DFT results

Ta3Ru5B2 (P4/mbm), r2SCAN structure by r2SCAN + SOC + Boltzmann transport with a constant mean free path (remark: the same calculation in r2SCAN missed its lab check; so anisotropic that a polycrystal's value can lie far from the mean) => apparent carrier density from the size of the mean Hall coefficient at 295 K 0.227 ×10²² cm⁻³
orthorhombic Ca-Hg compound Ca₂Hg (Pnma), r²SCAN geometry, b < a < c setting by LAK + Boltzmann transport with a constant mean free path (remark: the same calculation in r2SCAN missed its lab check; so anisotropic that a polycrystal's value can lie far from the mean) => apparent carrier density from the size of the mean Hall coefficient at 295 K 0.844 ×10²² cm⁻³, Hall mobility at 295 K per nm of mean free path 3.36 cm²/(V s)
bcc Na, geometry optimized at the r²SCAN level by PBEsol + Boltzmann transport with a constant mean free path (remark: the same calculation in r2SCAN missed its lab check) => apparent carrier density from the size of the mean Hall coefficient at 295 K 2.66 ×10²² cm⁻³, Hall mobility at 295 K per nm of mean free path 1.65 cm²/(V s)
hexagonal Rh₆Sn₅B₂ (rhodium tin boride) (P6̄2m), geometry optimized at the r²SCAN level by r2SCAN + Boltzmann transport with a constant mean free path (remark: this method missed its lab check; the bands' parts of the mean Hall coefficient nearly cancel, so unequal scattering could change even its sign) => apparent carrier density from the size of the mean Hall coefficient at 295 K 4.53 ×10²² cm⁻³, Hall mobility at 295 K per nm of mean free path 0.589 cm²/(V s)
tetragonal Hf-Ga compound HfGa₂ (I4₁/amd), geometry optimized at the r²SCAN level by PBEsol + Boltzmann transport with a constant mean free path (remark: the same calculation in r2SCAN missed its lab check) => apparent carrier density from the size of the mean Hall coefficient at 295 K 7.90 ×10²² cm⁻³, Hall mobility at 295 K per nm of mean free path 0.445 cm²/(V s)
tetragonal LaNi₂Ge₂ (lanthanum nickel germanide) (I4/mmm), geometry optimized at the r²SCAN level by HSE06 + Boltzmann transport with a constant mean free path (remark: the same calculation in r2SCAN missed its lab check) => apparent carrier density from the size of the mean Hall coefficient at 295 K 5.74 ×10²² cm⁻³, Hall mobility at 295 K per nm of mean free path 0.936 cm²/(V s)
beta-ZrSi (Cmcm), r2SCAN structure, axes c < a < b by r2SCAN + Boltzmann transport with a constant mean free path (remark: this method missed its lab check) => apparent carrier density from the size of the mean Hall coefficient at 295 K 0.618 ×10²² cm⁻³, Hall mobility at 295 K per nm of mean free path 4.34 cm²/(V s)
Ba2BiSb2 (Immm), r2SCAN structure, axes a < b < c by LAK + Boltzmann transport with a constant mean free path (remark: the same calculation in r2SCAN missed its lab check; without dispersion, so weakly bound layers or chains may lie too far apart; so anisotropic that a polycrystal's value can lie far from the mean) => apparent carrier density from the size of the mean Hall coefficient at 295 K 0.499 ×10²² cm⁻³, Hall mobility at 295 K per nm of mean free path 4.57 cm²/(V s)
SrAg2Ge2 (I4/mmm), r2SCAN structure by LAK + Boltzmann transport with a constant mean free path (remark: the same calculation in r2SCAN missed its lab check) => apparent carrier density from the size of the mean Hall coefficient at 295 K 14.9 ×10²² cm⁻³, Hall mobility at 295 K per nm of mean free path 0.257 cm²/(V s)
trigonal YGaI (yttrium gallium iodide) (P3̄m1), geometry optimized at the r²SCAN level by r2SCAN + Boltzmann transport with a constant mean free path (remark: this method missed its lab check; without dispersion, so weakly bound layers or chains may lie too far apart; the bands' parts of the mean Hall coefficient nearly cancel, so unequal scattering could change even its sign; so anisotropic that a polycrystal's value can lie far from the mean) => apparent carrier density from the size of the mean Hall coefficient at 295 K 0.451 ×10²² cm⁻³, Hall mobility at 295 K per nm of mean free path 1.27 cm²/(V s)
AgO (P42/mmc), r2SCAN structure by r2SCAN + Boltzmann transport with a constant mean free path (remark: this method missed its lab check; the bands' parts of the mean Hall coefficient nearly cancel, so unequal scattering could change even its sign) => apparent carrier density from the size of the mean Hall coefficient at 295 K 6.74 ×10²² cm⁻³, Hall mobility at 295 K per nm of mean free path 0.525 cm²/(V s)
Rh3Te8 (R-3), r2SCAN structure by HSE06 + Boltzmann transport with a constant mean free path (remark: the same calculation in r2SCAN missed its lab check; without dispersion, so weakly bound layers or chains may lie too far apart; so anisotropic that a polycrystal's value can lie far from the mean) => apparent carrier density from the size of the mean Hall coefficient at 295 K 0.392 ×10²² cm⁻³, Hall mobility at 295 K per nm of mean free path 3.99 cm²/(V s)
Ca5Au4 (P21/c), r2SCAN structure, axes c < a < b by HSE06 + Boltzmann transport with a constant mean free path (remark: the same calculation in r2SCAN missed its lab check) => apparent carrier density from the size of the mean Hall coefficient at 295 K 6.56 ×10²² cm⁻³, Hall mobility at 295 K per nm of mean free path 0.387 cm²/(V s)
tetragonal Pd-Cu compound PdCu₄ (P4₂/m), geometry optimized at the r²SCAN level by LAK + Boltzmann transport with a constant mean free path (remark: the same calculation in r2SCAN missed its lab check) => apparent carrier density from the size of the mean Hall coefficient at 295 K 26.2 ×10²² cm⁻³, Hall mobility at 295 K per nm of mean free path 0.246 cm²/(V s)
CsAuCl3 (Pm-3m), r2SCAN structure by r2SCAN + SOC + Boltzmann transport with a constant mean free path (remark: the same calculation in r2SCAN missed its lab check; without dispersion, so weakly bound layers or chains may lie too far apart) => apparent carrier density from the size of the mean Hall coefficient at 295 K 1.25 ×10²² cm⁻³, Hall mobility at 295 K per nm of mean free path 1.63 cm²/(V s)
La2CCl (R-3m), r2SCAN structure by LAK + Boltzmann transport with a constant mean free path (remark: the same calculation in r2SCAN missed its lab check; so anisotropic that a polycrystal's value can lie far from the mean) => apparent carrier density from the size of the mean Hall coefficient at 295 K 1.78 ×10²² cm⁻³, Hall mobility at 295 K per nm of mean free path 1.62 cm²/(V s)